Calculated properties

formula  system  method  remark  result
hexafluorobutadiene adsorbed on bare NiAl(110)  coverage 1.08 per nm², reacted: split into 2 × F (on Al) and C4F4 (on Al and Ni), 2 C-F bonds opened  r²SCAN+rVV10  this method missed its lab check; other products may be lower  reactive adsorption energy relative to the gas-phase molecule (negative = exothermic) -4.15 eV
intact In–O bond close to the interface between amorphous SiO2 and the amorphous InGaZnO4 beneath it (model 2)  0.4 Å into the amorphous SiO2 from interface 1, total charge 0, reaction: among the atoms of In-O + HCl, a step that breaks In-O, In-O and In-O and forms In-O, In-O, In-Cl and Zn-O  RPBE  one path at one site in one model; a more direct path may be much lower; an end point may not be fully relaxed; may include a change elsewhere in the stack; not checked against measurements  apparent reaction barrier measured from the isolated neutral site and gaseous HCl 2.46 eV
gaseous CoH(OC6H5)Cp(CO)  -  ωB97X-D3(BJ)  -  molecular dipole moment 5.30 D
amorphous InGaZnO4 with 6.9 OH per nm²  reaction O-Zr(NEtMe)3* + H2O → O-Zr(NEtMe)2(OH)* + HNEtMe (co-reactant's ligand exchange; following O-H* + Zr(NEtMe)4 → O-Zr(NEtMe)3* + HNEtMe; the grafted Zr is bonded to one O and one OH of the surface), 1.16 nm² cell  RPBE//r²SCAN+rVV10  not checked against measurements; one patch of a glass that a learned potential made  adsorption energy before reaction, E(adsorbed) − E(separated) 0.54 eV; energy of the separated products relative to the separated reactants -1.15 eV; reaction energy from separated reactants to separated products, best site found -1.65 eV; reaction energy from separated reactants to adsorbed products, before desorption -0.55 eV; energy cost of desorbing the gaseous product from the surface -0.61 eV
H-terminated Si(111) (one H per surface Si atom)  etch step (*Si)GeH2(OH) → *SiH + GeH(OH)(g) (GeH(OH) leaving), 1.15 nm² surface cell  r²SCAN+rVV10  this method missed its lab check on barriers  activation energy 1.47 eV; backward barrier from the surface-bound products 0.37 eV; overall activation barrier including desorption (largest uphill energy difference from any state to a later one) 1.49 eV
tetragonal (P42/nmc) Hf0.5Zr0.5O2 with Y on 12.5% of the cation sites and compensating vacancies on 3.12% of the O sites  clamped to the polar phase's (111) plane at -2% biaxial strain, in its own lowest orientation, one quasi-random Hf14Zr14Y4O62 cell  r2SCAN  not checked against measurements; the tetragonal cell is distorted, and is tetragonal only on average  ε_∞ (mean) 4.76
dehydrated a-SiO2 (strained, exposed Si sites, 1.4 free OH nm⁻²)  F atom (bonded to Si of the surface; F-surface Si 1.57 Å) of reacted NF3 (split into FNO (with O from the slab, with no bond to the surface) and 2 × F (on Si)), surface coverage 0.69 nm⁻²  HSE06 ΔSCF on r²SCAN+rVV10 geometries  its lab check passed, but had no case like this; one small patch, and a learned potential made the glass; the surface is metastable, as it has a lower form; other products may be lower  F 1s BE (vs. E_vac of the adsorbate-free surface, one-point calibration to experiment) 692.36 eV
SiFN(CH3)2* → SiN(CH3)2* + F* on Co/Si-terminated CoSi(100)  -  RPBE//rev-vdW-DF2  -  activation energy (E_a) relative to the adsorbed reactant state 0.74 eV